Calculated properties

Formula & Symmetry & System & Method & Remark & S (600 K, doping 1e+18 cm⁻³) [μV K⁻¹] & S (600 K, doping 1e+19 cm⁻³) [μV K⁻¹] & S (600 K, doping 1e+20 cm⁻³) [μV K⁻¹] & S (600 K, doping 1e+21 cm⁻³) [μV K⁻¹] \\
\hline
La2Si2O7 (lanthanum disilicate) & P1 & holes & r2SCAN + SOC & The holes are so heavy that they may hop rather than move in bands, which the calculation assumes & 772 & 574 & 375 & 175 \\
ordered PbZr0.25Ti0.75O3 & I4mm & free carriers (electrons) & r2SCAN + SOC & - & -677 & -479 & -281 & -92 \\